Calculated properties

Compound	Space group	Case	Theory	Remark	Result
Sr3In4Ge2	C2/m	-	BEEF-vdW	doubtful: it includes the strain energy of another functional's geometry	formation energy -0.41 eV per atom
IrB	Pnma, No. 62	-	LDA	-	density of states within about 0.4 eV of the Fermi level 0.133 states/eV per atom
MgHfZrPd	P4mm, No. 99	Ti replacing Hf, 1 out of 8	PBEsol	-	density of states within about 0.4 eV of the Fermi level 0.604 states/eV per atom
A15 Nb3Al	Pm-3n	Au substituting for Nb, 1 in 24	PBEsol	-	density of states within about 0.4 eV of the Fermi level 1.044 states/eV per atom
La5CoAu2	Pbam, No. 55	(0 1 0)-oriented surface, 6.2 Å slab	HSE06	-	work function 2.99 eV
Sc4Rh2PdZn	R-3m	neutral Pd-on-Rh antisite, 32-atom cell, from the pure elements	HSE06	doubtful: it includes the strain energy of another functional's geometry	formation energy 0.26 eV
FrTlCl3	Fm-3m, No. 225	Ga replacing Tl (site 1 of 2), 1 out of 8	PBEsol	-	theoretical widest gap near the Fermi level 0.621 eV; theoretical gap between filled and empty levels 0.621 eV
Zr2Ti2Se5Te3	P1, No. 1	As replacing Te (site 2 of 3), 1 out of 9	rVV10	-	substitution energy 0.79 eV
Na4Al2Sc2Te5Se3	Cm, No. 8	-	B3PW91	-	theoretical band gap 1.20 eV
Rb4CdZnSn2	C2/m, No. 12	-	PET-OMAD-S (machine-learned potential)	-	bulk modulus 13 GPa
BaScCuSe3	P21/m, No. 11	Bi replacing Se (next to 1 Cu and 2 Sc), 1 out of 12	HSE06	doubtful: a missing or small moment may come from starting with too little spin, or none	theoretical widest gap near the Fermi level 1.010 eV; theoretical gap between filled and empty levels 0.000 eV
ScHfP2	I41/amd, No. 141	-	PET-OMat-S (machine-learned potential)	-	formation energy -1.41 eV per atom